Calculated properties

According to DFT-PBEsol, N-site As in hexagonal GaN (defect charge +1, spin magnetic moment 1 μB) (remark: rough, as its electronic state depends on the k-points) has a distance from As to Ga (the nearest Ga) of 2.27 Å and a distance from As to Ga (the 2nd to 4th nearest Ga) of 2.27 Å.